orthorhombic Ti5Cr (Cmmm) was studied in RPA@r2SCAN, where its formation energy equals 0.06 eV/atom.
Within optB88-vdW, tetragonal CuCd2GaTe4 (I-42m) (remark: doubtful: it includes the strain energy of another functional's geometry) is found to have a formation energy of -0.31 eV/atom.
Within optB86b-vdW, InGa3AsSb3 (Cm) (remark: doubtful: it includes the strain energy of another functional's geometry) is found to have a formation energy of 0.01 eV/atom.
Within r²SCAN, TiZnAl (P-6m2) is found to have a formation energy of -0.37 eV/atom.
Within LDA, cubic Cs2SiH6 (Fm-3m) is found to have a formation energy of -0.36 eV/atom.
Within r2SCAN+rVV10, stannite Cu2ZnGeS4 (I-42m) is found to have a formation energy of -0.62 eV/atom.
Ti3WRu2 (P4/mmm) was studied in PBEsol, where its formation energy equals -0.49 eV/atom.
Within PET-OMat-S (machine-learned potential), cubic NaCaSb (F-43m) is found to have a formation energy of -0.76 eV/atom.